We ran DFT-LDA on germanium monoselenide (GeSe) in P63/mmc and found that its D(E) averaged from about 0.2 eV below to about 0.2 eV above EF is 0.250 states/eV per atom and its mean Fermi velocity ⟨vF⟩ is 5.247 10⁵ m/s. When Nb3Ir in Pm-3n (+2.4% biaxial strain in the (111) plane, other dimensions held) is calculated with vdW-DF2, the D(E) averaged from about 0.2 eV below to about 0.2 eV above EF is 0.754 states/eV per atom. We ran vdW-DF3-opt2 on In2PSb in P-4m2 (at 4.5 GPa) and found that its D(E) averaged from about 0.2 eV below to about 0.2 eV above EF is 0.386 states/eV per atom and its mean Fermi velocity ⟨vF⟩ is 9.912 10⁵ m/s. When NbMoTi6 in P4/mmm is calculated with OFR2, the D(E) averaged from about 0.2 eV below to about 0.2 eV above EF is 1.491 states/eV per atom. We ran r²SCAN on TiFeRhGe in F-43m (lattice parameters set to MnFeRhGe values) and found that its D(E) averaged from about 0.2 eV below to about 0.2 eV above EF is 0.418 states/eV per atom, its mean Fermi velocity ⟨vF⟩ is 2.945 10⁵ m/s, its spin polarisation in the vicinity of the Fermi level is 91.26 %, its G_VRH is 64.37 GPa, its Young's modulus (Voigt–Reuss–Hill average) is 178.0 GPa and its elastic constant C11 is 287.8 GPa. We ran SCAN on GaMnRh2 in P4/mmm and found that its D(E) averaged from about 0.2 eV below to about 0.2 eV above EF is 0.490 states/eV per atom, its spin polarisation in the vicinity of the Fermi level is 50.98 % and its largest atomic spin magnetic moment is 3.705 μ_B. When Ge3Si3C2 in Pm (+0.5% biaxial strain in the (001) plane) is calculated with AM05, the D(E) averaged from about 0.2 eV below to about 0.2 eV above EF is 0.162 states/eV per atom. When TaMoRu3Co3 in P-4m2 is calculated with r²SCAN, the D(E) averaged from about 0.2 eV below to about 0.2 eV above EF is 0.843 states/eV per atom. We ran MS2 on HfMoNb in P3m1 and found that its D(E) averaged from about 0.2 eV below to about 0.2 eV above EF is 1.008 states/eV per atom and its mean Fermi velocity ⟨vF⟩ is 3.918 10⁵ m/s. We ran r²SCAN on Zr2FeRh in P4/mmm and found that its D(E) averaged from about 0.2 eV below to about 0.2 eV above EF is 0.579 states/eV per atom, its mean Fermi velocity ⟨vF⟩ is 4.214 10⁵ m/s, its spin polarisation in the vicinity of the Fermi level is 37.59 %, its largest atomic spin magnetic moment is 1.766 μ_B and its relative energy vs. the Cmmm polymorph is -12.26 meV atom⁻¹. We ran MS-PBEl on ScNbMnFe in P42/mmc (ε_biax = +1.5% in the (001) plane) (remark: doubtful: the cell isn't fully relaxed) and found that its D(E) averaged from about 0.2 eV below to about 0.2 eV above EF is 0.878 states/eV per atom, its largest atomic spin magnetic moment is 0.004 μ_B, its energy difference ΔE with respect to the unstrained lattice is 7.777 meV atom⁻¹ and its mean in-plane stress σ∥ (positive = tensile) is 5.686 GPa. We ran LDA (VWN) on Ge2HgS2Te in P-3m1 and found that its D(E) averaged from about 0.2 eV below to about 0.2 eV above EF is 0.199 states/eV per atom. We ran DFT-LDA on Al4N2AsSb in Pmm2 (ε_biax = +1% in the (100) plane) and found that its D(E) averaged from about 0.2 eV below to about 0.2 eV above EF is 0.220 states/eV per atom. We ran HSE on IrCu5Al in R3m (remark: doubtful) and found that its D(E) averaged from about 0.2 eV below to about 0.2 eV above EF is 0.313 states/eV per atom. We ran PBEsol+SOC on BaSn2 in P6/mmm and found that its D(E) averaged from about 0.2 eV below to about 0.2 eV above EF is 0.543 states/eV per atom. We ran HSE on SrAgIn in P-62m and found that its D(E) averaged from about 0.2 eV below to about 0.2 eV above EF is 0.520 states/eV per atom. We ran optB88-vdW on Al3In2N2Sb3 in Cm and found that its D(E) averaged from about 0.2 eV below to about 0.2 eV above EF is 0.113 states/eV per atom. When MnFe2 in Fmmm (ε_biax = -0.8% in the (001) plane) is calculated with r²SCAN, the D(E) averaged from about 0.2 eV below to about 0.2 eV above EF is 0.793 states/eV per atom, the mean Fermi velocity ⟨vF⟩ is 3.617 10⁵ m/s, the spin polarisation in the vicinity of the Fermi level is 48.53 % and the largest atomic spin magnetic moment is 2.398 μ_B. When Nb2Mn3Al in Cmmm is calculated with GGA-PBEsol, the D(E) averaged from about 0.2 eV below to about 0.2 eV above EF is 0.799 states/eV per atom, the spin polarisation in the vicinity of the Fermi level is -67.71 % and the largest atomic spin magnetic moment is 0.759 μ_B. We ran PBEsol+SOC on Ba2RuZnO6 in Fm-3m (remark: not the ground state) and found that its D(E) averaged from about 0.2 eV below to about 0.2 eV above EF is 0.525 states/eV per atom, its largest atomic spin magnetic moment is 1.184 μ_B and its maximum absolute site-resolved orbital moment m_orb is 0.058 μ_B. When MnNiZn4Cd2 in P4/mmm is calculated with GGA-PBEsol, the D(E) averaged from about 0.2 eV below to about 0.2 eV above EF is 0.396 states/eV per atom, the spin polarisation in the vicinity of the Fermi level is -13.89 % and the largest atomic spin magnetic moment is 3.183 μ_B. We ran GGA-PBEsol on Ba3Ge2Si2 in Immm (at 1.5 GPa) and found that its D(E) averaged from about 0.2 eV below to about 0.2 eV above EF is 0.579 states/eV per atom. We ran r²SCAN on Mn6FeGaO2 in Fm-3m and found that its D(E) averaged from about 0.2 eV below to about 0.2 eV above EF is 0.445 states/eV per atom, its spin polarisation in the vicinity of the Fermi level is -43.55 %, its G_VRH is 56.84 GPa, its Young's modulus (Voigt–Reuss–Hill average) is 135.2 GPa, its elastic constant C11 is 131.2 GPa and its elastic constant C12 is 43.14 GPa. When PtSi4 in Ccce (at 2.5 GPa) is calculated with HSE, the D(E) averaged from about 0.2 eV below to about 0.2 eV above EF is 0.054 states/eV per atom.